Compound; Symmetry; Theory; Remark; Mixing enthalpy with respect to P4̄m2 CuInS₂ and P4̄m2 CuInSe₂ [meV atom⁻¹]
orthorhombic Cu₄In₄Se₇S; Imm2; r²SCAN+D3(BJ); doubtful: it includes the strain energy of another functional's geometry; 2.685
orthorhombic Cu₄In₄SeS₇; Imm2; WC; doubtful: it includes the strain energy of another functional's geometry; 2.949